First-principles data

clean Mo(110) surface, reaction CHO2* + H2 → HCOOH + H* at a full inhibitor layer of HCOOH (bound by HCOOH → CHO2* + ½ H2; 7.2 per nm²), A = 1.54 nm² per cell; r2SCAN+rVV10 (remark: this method missed its lab check on layers' densities and losses); reaction energy (from the separated reactants to the adsorbed products): 0.46 eV; reaction energy (from the separated reactants to the separated products): 1.76 eV; desorption energy of the gaseous product: 1.29 eV
amorphous HfO2 with no terminating surface groups, reaction Ru(tmm)(CO)3 → Ru(tmm)(CO)2* + CO (Ru(tmm)(CO)3 = tricarbonyl(trimethylenemethane)ruthenium) at a full inhibitor layer of (dimethylamino)trimethylsilane (bound by SiMe3(NMe2) → SiC3H9* + C2H6N*; 0.8 per nm²), supercell area 1.19 nm², p_gas = 10 Pa; transition-state theory on r2SCAN+rVV10 (remark: not checked against measurements; one patch of a glass that a learned potential made; with estimated vibrations); log10 of the rate constant of desorption of the gaseous product in s⁻¹ (250 °C): 12.8; log10 of the reaction probability per collision (250 °C): -11.4
a-SiO2 (4.1 OH/nm²), reaction CoCp(CO)2 → Co(C5H5)(CO)* + CO (CoCp(CO)2 = dicarbonyl(cyclopentadienyl)cobalt) at a full inhibitor layer of acetic acid (bound by AcOH + OH* → C2H3O2* + H2O; 3.4 per nm²), supercell area 1.45 nm², p_gas = 10 Pa; transition-state theory on r2SCAN+rVV10 (remark: not checked against measurements; from a constrained structure, not a true saddle; one patch of a glass that a learned potential made; the slab has a lower form; with estimated vibrations); log10 of the prefactor of the reaction from the adsorbed state in s⁻¹ (250 °C): 13.1; log10 of the rate constant of the reaction from the adsorbed state in s⁻¹ (250 °C): -9.9
TiN (100), bare, reaction [C6H6O3P]* + Ru(tmm)(CO)3 → [C6H6O3P]Ru(tmm)(CO)2* + CO (Ru(tmm)(CO)3 = tricarbonyl(trimethylenemethane)ruthenium) at a full inhibitor layer of phenylphosphonic acid (bound by PhPO3H2 → PC6H6O3* + ½ H2; 4.5 per nm²), less one molecule per cell,, supercell area 1.78 nm², p_gas = 10 Pa; transition-state theory on r2SCAN+rVV10 (remark: not checked against measurements; a higher saddle may lie on the way; with estimated vibrations); log10 of the net rate per site in s⁻¹, ignoring competing reactions (150 °C): -30.1; log10 of the net rate per site in s⁻¹, ignoring competing reactions (250 °C): -24.8; log10 of the net rate per site in s⁻¹, ignoring competing reactions (350 °C): -21.2
bare W(110), reaction Hf(NMe2)4 → Hf(NMe2)3* + NMe2* (Hf(NMe2)4 = tetrakis(dimethylamido)hafnium) at a full inhibitor layer of imidazole (bound by imidazole → C3H3N2* + ½ H2; 6.1 per nm²), 1.48 nm² cell, gas at 10 Pa; transition-state theory on r2SCAN+rVV10 (remark: not checked against measurements; from a constrained structure, not a true saddle; the final products' energy is unknown; with estimated vibrations); log10 of the net rate per site in s⁻¹, ignoring competing reactions (150 °C): -63.5; log10 of the net rate per site in s⁻¹, ignoring competing reactions (250 °C): -52.7; log10 of the net rate per site in s⁻¹, ignoring competing reactions (350 °C): -45.4
clean Cu(111) surface, reaction HfCp(OMe)3 → Hf(C5H5)(OMe)2* + OMe* (HfCp(OMe)3 = (cyclopentadienyl)trimethoxohafnium) at a full inhibitor layer of acetic acid (bound by AcOH → C2H3O2* + ½ H2; 6.7 per nm²), less one molecule per cell,, A = 1.48 nm² per cell; r2SCAN+rVV10 (remark: the inhibitors move aside, over an unknown barrier); Bader charge of the reacting Cu atom at the transition state: 0.23 e; Bader charge of the reacting Hf atom at the transition state: 2.60 e; Bader charge of the reacting O atom at the transition state: -1.15 e
Si(100)-(2×1) with two Cl per dimer, one on each dimer atom, methoxo(methyl)bis(methylcyclopentadienyl)hafnium adsorbed, supercell area 1.18 nm², p_gas = 10 Pa; transition-state theory on optB88-vdW//r2SCAN+rVV10 (remark: not checked against measurements); log10 of the equilibrium fractional coverage by the intact molecule, ignoring reactions (250 °C): -7.4
wurtzite CoO(0001) with 5.7 bridging OH per nm² (a model of cobalt's native oxide), reaction O-[C4H12NSi]* + Hf(NMe2)4 → O-Hf(NMe2)3* + [C4H12NSi]NMe2 (Hf(NMe2)4 = tetrakis(dimethylamido)hafnium) at a full inhibitor layer of bis(dimethylamino)dimethylsilane (bound by SiMe2(NMe2)2 + H* → SiC4H12N* + C2H7N; 2.8 per nm²), 1.40 nm² cell; HSE06-D3(BJ)//r2SCAN+rVV10 (remark: not checked against measurements; from a constrained structure, not a true saddle; other bonds change too); transition-state energy (relative to the separated reactants): 4.22 eV; activation barrier (from the adsorbed state): 4.88 eV
bare Ru(0001), reaction [C6H5S]* + Hf(NMe2)4 → NMe2* + [C6H5S]Hf(NMe2)3* (Hf(NMe2)4 = tetrakis(dimethylamido)hafnium) at a full inhibitor layer of benzenethiol (bound by PhSH → C6H5S* + ½ H2; 1.9 per nm²), 1.57 nm² cell; rev-vdW-DF2//r2SCAN+rVV10 (remark: not checked against measurements; from a constrained structure, not a true saddle); transition-state energy (relative to the separated reactants): 0.83 eV; activation barrier (from the adsorbed state): 1.56 eV
TiN(111), with a full layer of NH in the places of the next N versus amorphous SiO2 with 4.1 OH per nm², initial uptake of tetrakis(ethylmethylamido)hafnium with no inhibitor, precursor at 10 Pa; transition-state theory on optB88-vdW//r2SCAN+rVV10 (no better than guessing on published processes) (remark: r2SCAN+rVV10 missed its lab check on sticking probabilities; first steps on ideal surfaces, not a film's selectivity; one patch of a glass that a learned potential made; the slab has a lower form; this approach missed its lab check on selectivity; uptake on NH-covered TiN is rough; uptake on SiO2 may be too high); log10 of the uptake rate on NH-covered TiN over that on SiO2 (150 °C): -12.0; log10 of the uptake rate on NH-covered TiN over that on SiO2 (250 °C): -11.9; log10 of the uptake rate on NH-covered TiN over that on SiO2 (350 °C): -11.7
clean Rh(111) surface, reaction C4H9S* → C4H8 + SH* at a full inhibitor layer of butanethiol (bound by BuSH → C4H9S* + ½ H2; 7.0 per nm²), A = 0.99 nm² per cell; RPBE//r2SCAN+rVV10 (remark: r2SCAN+rVV10 missed its lab check on layers' densities and losses; its electronic state is in doubt; r2SCAN+rVV10's magnetism here may be an artefact); reaction energy (to the adsorbed products): -0.35 eV; reaction energy (to the separated products): -1.00 eV; desorption energy of the gaseous product: -0.65 eV
amorphous Si2N2O (1.7 NH2/nm², 3.4 OH/nm², 3.4 NH/nm²), reaction N-H* + Ru(EtCp)2 → N-Ru(EtCp)* + EtCpH (Ru(EtCp)2 = bis(ethylcyclopentadienyl)ruthenium) at a full inhibitor layer of (dimethylamino)trimethylsilane (bound by SiMe3(NMe2) + H* → SiC3H9* + C2H7N; 2.5 per nm²), supercell area 1.18 nm², p_gas = 10 Pa; transition-state theory on rev-vdW-DF2//r2SCAN+rVV10 (remark: not checked against measurements; a higher saddle may lie on the way; from a constrained structure, not a true saddle; its edge-sharing tetrahedra may be unusually reactive; one patch of a glass that a learned potential made; the slab has a lower form; with estimated vibrations); log10 of the net rate per site in s⁻¹, ignoring competing reactions (150 °C): -36.1; log10 of the net rate per site in s⁻¹, ignoring competing reactions (250 °C): -29.5; log10 of the net rate per site in s⁻¹, ignoring competing reactions (350 °C): -25.0
a-Al2O3 with 7.2 F/nm², tricarbonyl(trimethylenemethane)ruthenium adsorbed on a full inhibitor layer of aniline (bound by aniline → aniline*; 0.9 per nm²), A = 1.11 nm² per cell; r2SCAN+rVV10 (remark: not checked against measurements; one patch of a glass that a learned potential made; the slab has a lower form); molecular adsorption energy (negative if bound): -0.74 eV
disordered RuO2 layer on Ru(0001), with 3.8 OH per nm² (a model of ruthenium's native oxide), reaction RuCpEt(CO)2 → Ru(C5H5)Et(CO)* + CO* (RuCpEt(CO)2 = dicarbonyl(cyclopentadienyl)(ethyl)ruthenium), 1.57 nm² cell; r2SCAN+rVV10 (remark: one patch of a glass that a learned potential made); Ru-C distance at the transition state (a bond that the reaction breaks): 2.41 Å; lower bound on the transition state's imaginary frequency: 334 cm-1
clean Pt(111) surface, H2 adsorbed on a full inhibitor layer of butanethiol (bound by BuSH → C4H9S* + ½ H2; 5.4 per nm²), A = 1.67 nm² per cell; rev-vdW-DF2//r2SCAN+rVV10 (remark: r2SCAN+rVV10 missed its lab check on layers' densities and losses; the reference surface relaxed to a lower form); molecular adsorption energy (negative if bound): -0.04 eV
OH-terminated a-WO3 (4.1 OH/nm²) as a model for tungsten native oxide, MoCl5 adsorbed on a full inhibitor layer of acetic acid (bound by AcOH + OH* → C2H3O2* + H2O; 3.4 per nm²), less one molecule per cell,, supercell area 1.46 nm², p_gas = 10 Pa; transition-state theory on r2SCAN+rVV10 (remark: not checked against measurements; one patch of a glass that a learned potential made; with estimated vibrations); log10 of the equilibrium fractional coverage by the intact molecule, ignoring reactions (400 °C): -5.7